[mTASK] orthorhombic AgAl3 (010) (Pmmn), 8.0 Å thick layer (remark: doubtful): density of states within about 0.2 eV of the Fermi level = 0.269 states/eV per atom
[GGA-PBEsol] Ti2V2SiC2 (C2/m) (remark: doubtful: the cell and its end members may not have kept one structure): energy of mixing from Ti2V2C3 and Ti2V2Si3 in the C2/m structure = 176.4 meV/atom
[r²SCAN] ThSi2-type YSi2, scandium on the yttrium site (ScY), sublattice concentration 1/10: lattice constant a = 3.920 Å, lattice constant c = 14.83 Å, mean distance from the doped site to its 12 nearest neighbours = 3.036 Å, change in volume per atom = -0.654 %
[r2SCAN+rVV10] orthorhombic ordered Sr0.5Ca1.5Ge (110) (Pmc21), 4.3 Å thick layer (remark: doubtful: the k-mesh, or the interpolation on it, may be too coarse): work function = 2.2 eV